Calculated properties

With r²SCAN, we obtain for Hg6S2SeTe3 (No. 12) a mean distance from the Hg site to its 6 nearest neighbours of 2.934 Å.
Calculations on CaWO3 (No. 14) with HSE06 yield a calculated band gap of 0.0 eV.
With GGA-PBEsol, we obtain for Nb5WCo4 (P4/mmm) (remark: without LO-TO splitting) a highest zone-center phonon frequency of 256 cm⁻¹.
With r²SCAN, we obtain for C4H14Br2CoN2O6 (No. 14) an elastic Debye temperature of 266.3 K.
Calculations on InSH (No. 6) (+2% axial strain along [001] at fixed cross-section) with HSE06+D3 yield a mean electron effective mass of 0.31 electron masses.
Calculations on Au7Mn2 (No. 162) with SevenNet-l3i5 (machine-learned potential) (remark: not the ground state) yield an elastic constant C44 of 16.78 GPa, a Poisson's ratio (Hill average) of 0.445, a longitudinal speed of sound in a polycrystal of 2.697 km/s, a transverse speed of sound in a polycrystal of 0.848 km/s and an elastic Debye temperature of 111.9 K.
With HSE06, we obtain for Sc6AlGaO2 (No. 69) (uniaxially strained by -1.5% along [010]) a density of states within about 0.2 eV of the Fermi level of 0.401 states/eV per atom, an energy relative to the unstrained cell of 2.378 meV/atom and a uniaxial stress, positive in tension of -3.092 GPa.
With HSE06+D3(BJ), we obtain for γ-SeO2 (-2% (001) biaxial strain) a calculated band gap of 5.2 eV.